β-Ga2O3 [C2/m], Li on Ga's site next to Zr on Ga's site, in its lowest form at each charge
functional: HSE06
remark: the supercell may bias an open shell's anisotropy; not checked against measurements
ΔE^f (q = 0, hydrostatic, ΔV/V_0 = -1.5%): 143 meV
ΔE^f (q = 0, hydrostatic, ΔV/V_0 = +1.5%): -152 meV
change in defect formation energy at -2% biaxial strain in the (001) plane for charge state 0: 343 meV
change in defect formation energy at +2% biaxial strain in the (001) plane for charge state 0: -420 meV
ΔE^f (q = 0, σ ∥ [100], ε = -1%): 63 meV
ΔE^f (q = 0, σ ∥ [100], ε = +1%): -66 meV